First-principles data

Pd5InSe (space group P4/mmm, no. 123) by r2SCAN meta-GGA => formation energy per atom -0.41 eV atom⁻¹
LaScPt2Ge2 (space group P-3m1, no. 164) by r2SCAN meta-GGA => formation energy per atom -1.20 eV atom⁻¹
Ca5UN5 (space group C2/m, no. 12) by r2SCAN+rVV10 => formation energy per atom -1.38 eV atom⁻¹
W15RhC16 (space group Fmm2) by r2SCAN meta-GGA => formation energy per atom -0.10 eV atom⁻¹
MnCo2 (space group P-3m1) by r2SCAN meta-GGA => formation energy per atom -0.04 eV atom⁻¹
Pb15Zr16MoO48 (space group P1) by r2SCAN meta-GGA => formation energy per atom -2.68 eV atom⁻¹
KCuZrS3 (space group Cmcm, no. 63) by r2SCAN meta-GGA => formation energy per atom -1.49 eV atom⁻¹
K2AuZn (space group R3m, no. 160) by r2SCAN+rVV10 => formation energy per atom -0.15 eV atom⁻¹
Sc6AsS3 (space group P21/m, no. 11) by r2SCAN meta-GGA => formation energy per atom -1.57 eV atom⁻¹
BaAg2GeS4 (space group I-42m, no. 121) by r2SCAN meta-GGA => formation energy per atom -0.93 eV atom⁻¹
MgGeTeO6 (space group P312, no. 149) by r2SCAN+rVV10 => formation energy per atom -1.86 eV atom⁻¹
Al8SbAs7 (space group F-43m, no. 216) by r2SCAN meta-GGA => formation energy per atom -0.56 eV atom⁻¹
Nb2Zn17 (space group R-3m, no. 166) by r2SCAN meta-GGA => formation energy per atom -0.01 eV atom⁻¹
Zr2O (space group P312, no. 149) by r2SCAN meta-GGA => formation energy per atom -1.96 eV atom⁻¹
V2SiO4 (space group Fd-3m, no. 227) by r2SCAN meta-GGA => formation energy per atom -2.62 eV atom⁻¹
CeNiPb (space group F-43m) by r2SCAN meta-GGA => formation energy per atom -0.51 eV atom⁻¹
MnCo3Ga4 (space group P4/mmm, no. 123) by r2SCAN meta-GGA => formation energy per atom -0.18 eV atom⁻¹
BaCaBi3 (space group Pnna) by r2SCAN+rVV10 => formation energy per atom -0.85 eV atom⁻¹
NbPd9Cd2 (space group P4/mmm) by r2SCAN meta-GGA => formation energy per atom -0.37 eV atom⁻¹
BaDy2MnO5 (space group Pnma, no. 62) by r2SCAN+U => formation energy per atom -3.32 eV atom⁻¹
Ca3Ga2O6 (space group Pmc21, no. 26) by r2SCAN meta-GGA => formation energy per atom -2.66 eV atom⁻¹
Rh5Pt4 (space group I4/mmm, no. 139) by r2SCAN meta-GGA => formation energy per atom -0.02 eV atom⁻¹
Zn2SnGeN4 (space group I-4, no. 82) by HSE06 hybrid DFT => formation energy per atom -0.10 eV atom⁻¹
RaSr7Al12O24Se2 (space group R3m, no. 160) by r2SCAN meta-GGA => formation energy per atom -3.23 eV atom⁻¹
AgCdInPo3 (space group C2221, no. 20) by r2SCAN+rVV10 => formation energy per atom -0.19 eV atom⁻¹
Ba8W7N24Se (space group P1, no. 1) by HSE06 hybrid DFT => formation energy per atom -0.47 eV atom⁻¹
CeCu4Al2 (space group I4/mmm, no. 139) by r2SCAN meta-GGA => formation energy per atom -0.32 eV atom⁻¹
Ba3SnO5 (space group I4/mcm, no. 140) by r2SCAN meta-GGA => formation energy per atom -2.54 eV atom⁻¹
Cs3P2 (space group C2/c, no. 15) by r2SCAN+rVV10 => formation energy per atom -0.52 eV atom⁻¹
Pd6Ag3Te (space group P21/m, no. 11) by DFT (PBEsol) => formation energy per atom -0.15 eV atom⁻¹
YZrRu2 (space group P4/mmm, no. 123) by r2SCAN+rVV10 => formation energy per atom -0.54 eV atom⁻¹
Ba16FeGe15Si16 (space group R3, no. 146) by r2SCAN meta-GGA => formation energy per atom -0.47 eV atom⁻¹